DFT results

When the (10-10) Mn3Pt surface in P6_3/mmc, No. 194 is calculated with r²SCAN, the γ_surf is 1.73 J/m^2. When the (211) Zn16Be16Te31Se surface in Imm2, No. 44 is calculated with r²SCAN, the γ_surf is 0.54 J/m^2. We ran r²SCAN on the (101) Ta4GaB surface in P4/nbm, No. 125 and found that its γ_surf is 2.92 J/m^2. When the (10-10) MAX-phase Ti2GeC surface is calculated with r2SCAN+rVV10, the γ_surf is 2.10 J/m^2. When the (20-1) m-Nb12O29 surface is calculated with r²SCAN, the γ_surf is 0.79 J/m^2. When the (11-21) Sr2Pt3In4 surface in P-62m, No. 189 is calculated with r²SCAN, the γ_surf is 0.86 J/m^2. We ran r²SCAN on the (100) MgCd3Te4 surface in Amm2, No. 38 and found that its γ_surf is 0.30 J/m^2. When the (100) FeCo4Ni7 surface in P-1, No. 2 is calculated with r²SCAN, the γ_surf is 2.23 J/m^2. When the (012) Ca3Ag3Zn8 surface in Immm, No. 71 is calculated with r2SCAN+rVV10, the γ_surf is 1.12 J/m^2. We ran r²SCAN on the (101) surface of anatase-type ZrO2 in I41/amd and found that its γ_surf is 0.97 J/m^2. Experimentally, ZrO2 (monoclinic, P21/c) has a mean surface energy of 2.9 J/m² (surface enthalpy, hydrated surface, averaged over facets, calorimetry on nanoparticles). We ran r²SCAN on the (010) TaSbO4 surface in Pnna, No. 52 (remark: may be polar) and found that its γ_surf is 1.38 J/m^2. We ran r²SCAN on the (211) cubic pyrochlore Cd2Nb2O7 surface (remark: may be polar) and found that its γ_surf is 1.28 J/m^2. We ran r2SCAN+U on the (100) double perovskite Sr2CuTeO6 surface and found that its γ_surf is 1.26 J/m^2. We ran r2SCAN+rVV10 on the (021) surface of Bi3SnS6 in Cmc21 and found that its γ_surf is 0.40 J/m^2. We ran r2SCAN+rVV10 on the (010) Zr3Fe4Si4 surface in Immm, No. 71 and found that its γ_surf is 2.51 J/m^2. We ran r2SCAN+rVV10 on the (20-1) surface of Sn4SI6 in C2/m and found that its γ_surf is 0.22 J/m^2. We ran r²SCAN on the (001) surface of ScZrCoSi2 in C2/m and found that its γ_surf is 1.84 J/m^2. When the (110) rock-salt KI surface is calculated with r²SCAN, the γ_surf is 0.17 J/m^2. As measured, KI (Fm-3m) has a surface energy of 0.139 J/m² ((001) face, extrapolated to 0 K, cleavage or contact angle). When the (0001) klockmannite CuSe surface is calculated with r²SCAN, the γ_surf is 0.33 J/m^2. When the (001) Ca2ZnAsN surface in P4/mmm, No. 123 is calculated with r2SCAN+rVV10, the γ_surf is 1.16 J/m^2. We ran r²SCAN on the (010) surface of CaAg5In in Pnma and found that its γ_surf is 0.84 J/m^2. We ran r²SCAN on the (101) Sc2Pt3Si5 surface in Ibam, No. 72 and found that its γ_surf is 1.13 J/m^2. We ran r²SCAN on the (110) Sc3AsTe3 surface in I4_132, No. 214 and found that its γ_surf is 0.51 J/m^2. When the (31-3) CuCd2InSe4 surface in Cm, No. 8 is calculated with r2SCAN+rVV10, the γ_surf is 0.48 J/m^2. We ran r²SCAN on the (001) surface of Zr4BeN2 in Cmcm and found that its γ_surf is 2.31 J/m^2. When the (001) surface of Ta5GeB2 in I4/mcm is calculated with r²SCAN, the γ_surf is 2.66 J/m^2. We ran r2SCAN+rVV10 on the (110) Sb3O4F surface in P2/c, No. 13 and found that its γ_surf is 0.37 J/m^2. When the (100) NaGeSbO5 surface in C2/c, No. 15 is calculated with r2SCAN+rVV10, the γ_surf is 1.32 J/m^2. We ran r²SCAN on the (311) surface of Zr7Pt10 in Cmce and found that its γ_surf is 2.02 J/m^2. We ran r²SCAN on the (10-10) Sc2SbTe surface in P6_3/mmc, No. 194 and found that its γ_surf is 0.70 J/m^2. When the (213) Ag2CuSbSe4 surface in I-42m, No. 121 is calculated with r2SCAN+rVV10, the γ_surf is 0.43 J/m^2. We ran r²SCAN on the (101) Hg2ZnO3 surface in Cmc2_1, No. 36 and found that its γ_surf is 0.52 J/m^2.